Computed values

Within HSE06 ΔSCF on r2SCAN+rVV10 geometries, a Zr atom (in C9H17N2Zr; bonded to 2 N and 5 C, and to 2 O of the surface) of the adsorbed product of the step O-H* + ZrCp(NMe2)3 → O-Zr(C5H5)(NMe2)2* + HNMe2 on hydroxylated hexagonal La2O3(0001) (10.0 OH/nm²) (at a coverage of 0.83/nm²) (remark: its lab check passed, but had no case like this; one of several forms of this termination; the surface is metastable, as it has a lower form; its calibration, in a metal, may not carry over; the product may have lower forms; a little less sure, as it converged slowly; less sure for a transition metal in a compound) is found to have a Zr 3d5/2 BE (vs. E_vac of the adsorbate-free surface, one-point calibration to experiment) of 184.45 eV. Within r2SCAN, Ni3Li5N3 (P-62m, hexagonal) (remark: not checked against measurements) is found to have a combined area of the spin-up and spin-down Fermi surfaces of 26.7 Å⁻², an average carrier speed at the Fermi level of 6.13 ×10⁵ m/s and a N(EF) of 0.304 states/(eV atom). wurtzite AlN doped with 25% Gd on the cation sites (zero stress, single Al36Gd12N48 SQS, homogeneous polarization switching via the nonpolar h-BN-like phase) was studied in r2SCAN, where its switched charge density along c divided by two (Ps) equals 113.9 μC/cm². Within PBE0-D3(BJ)/SMD//B3LYP-D4 with no outer waters, the aqueous conversion of [Hg(NH3)3(H2O)2]²⁺ (trigonal bipyramidal, singlet) to [Hg(NH3)3(H2O)]²⁺ (tetrahedral, singlet) (balanced by liquid water) (remark: not checked against measurements) is found to have a standard-state Gibbs free energy change (25 °C) of -7.3 kJ mol⁻¹. Within r2SCAN on r2SCAN+rVV10 geometries, a Hf atom (in C6H17HfN2O; bonded to 2 N and O, and to 3 O of the surface) of the adsorbed product of the step O-Hf(NEtMe)3* + H2O → O-Hf(NEtMe)2(OH)* + HNEtMe (earlier: Hf(NEtMe)4 binds at O-H and loses NEtMe as HNEtMe) on hydroxylated monoclinic HfO2(001), with 7.6 bridging OH per nm² (coverage 0.95 per nm²) (remark: the product may have lower forms) is found to have a Bader charge on Hf in the ground state of 2.55 e, a Bader charge on core-ionised Hf, counting the hole's positive charge of 2.61 e and an adsorbate Bader electron gain in the core-hole state (overstates charge transfer) of 0.31. Within scalar-relativistic Hartree-Fock, an isolated pair of neutral K and Cd atoms (lowest electronic state found, classical scattering by the repulsive part of the potential, by centre-of-mass energy) (remark: not checked against measurements) is found to have a diffusion cross section at 100 eV of 4.42 Å², a diffusion cross section at 300 eV of 2.58 Å², a diffusion cross section at 1000 eV of 1.37 Å² and a diffusion cross section at 3000 eV of 0.677 Å². Within optB88-vdW//rev-vdW-DF2, the reaction CHNH* → CNH* + H* on Si-terminated C54-TiSi2(111) (remark: the same calculation in rev-vdW-DF2 missed its lab check) is found to have an activation energy from the adsorbed reactant of 1.46 eV. gaseous pyrazine was studied in r2SCAN-D4//ωB97X-D3(BJ), where its IP_ad equals 8.80 eV. The reaction Hf(NMe2)4 → Hf(NMe2)3* + NMe2* (Hf(NMe2)4 = tetrakis(dimethylamido)hafnium) on bare W(110) (1.13 nm² cell) was studied in optB88-vdW//r2SCAN+rVV10 (remark: r2SCAN+rVV10 missed its lab check on barriers; a higher saddle may lie on the way), where its energy barrier with respect to the adsorbed state equals 0.40 eV and its TS energy relative to separated reactants equals -2.96 eV. Within PBE0-D3(BJ) on r2SCAN+rVV10 geometries, one Kr atom in hydrogenated amorphous carbon (a-C:H) with 36% H (modelled as C96H54) (at one cell's lowest site, centred 2.79 Å from the nearest atom of the undisturbed glass, closest contact Kr to H 2.81 Å) (remark: not checked against measurements; the glass is a bond-switching model) is found to have a solution energy (relative to the free gas, negative if bound) of -0.31 eV. amorphous indium gallium oxide (3:1 In:Ga) with one O replaced by F (first shell of the O site before the defect is introduced: Ga at 1.82 Å, In at 2.23 and 2.24 Å) was studied in HSE06 (relaxed in HSE06) (remark: a learned potential made the glass; not checked against measurements; one site in one model), where its Ec − ε(+1/-1) equals -1.45 eV. Within LC-ωPBE-D3(BJ)/SMD//B3LYP-D4, the aqueous cleavage of the Si-N bond of Si(NH2)2-NH in the ring Si(NH2)2NH(SiH2NH) (a cluster model of silicon nitride) by water (microsolvated by 3 additional waters, in pure water, associative channel) (remark: this method missed its lab check) is found to have a Gibbs energy change ΔG for forming the prereaction complex from the separated reactants at 25 °C of 14.4 kJ mol⁻¹, a free energy of TS1 (Si–O formation with H transfer) relative to the isolated reactants at 25 °C of 69.7 kJ mol⁻¹, a free energy of intermediate 1 (adduct) at 25 °C with respect to the separated reactants of -23.5 kJ mol⁻¹, a free energy of the hydrogen-transfer transition state TS2 with respect to the isolated reactants at 25 °C of -15.0 kJ mol⁻¹, a Gibbs free energy change from the separated reactants to the second intermediate, an adduct, at 25 °C of -22.9 kJ mol⁻¹ and a Gibbs energy ΔG of the post-reactive complex relative to the reactants at infinite separation (25 °C) of -103.7 kJ mol⁻¹.